HSE06 + transition-state theory with a kT/h prefactor gives a near-interface Hf-O bond (regular, non-defective) in the HfO₂/InAs(001) stack with the In-terminated substrate (3.2 Å into the amorphous HfO2 from interface 1, the upper cation-terminated (001) face of InAs against HfO2, total charge 0, reaction: among the atoms of Hf-O + H2, a step that breaks In-O, In-O, O-Hf, O-Hf, Hf-O and H-H and forms In-O, In-H, O-Hf, O-H, O-Hf, Hf-O and Hf-O) (remark: one path at one site in one model; a more direct path may be much lower; not checked against measurements) a log10 k_f (k_f in s⁻¹, ZPE-corrected) at 125 °C of 2.9, a log10 k_f (k_f in s⁻¹, ZPE-corrected) at 400 °C of 7.2, a log10 of the ZPE-corrected reverse rate constant in s⁻¹ at 125 °C of 7.5 and a log10 of the ZPE-corrected reverse rate constant in s⁻¹ at 400 °C of 9.9.